Zn₅CdO₆ (space group P3m1)
functional: WC
theoretical band gap: 0.24 eV